{"compound": "aqueous conversion of [Ga(C2H3O2)(H2O)5]²⁺ (octahedral, singlet, ligand bound by 1 carboxyl O) to [Ga(C2H3O2)(H2O)4]²⁺ (octahedral, singlet, ligand bound by 2 carboxyl O)", "system": "balanced by liquid water; ligand, in any protonation state: acetate", "method": "LC-ωPBE-D3(BJ)/SMD//B3LYP-D4 with no outer waters", "remark": "not checked against measurements", "standard Gibbs energy change at 25 °C [kJ/mol]": 12.4}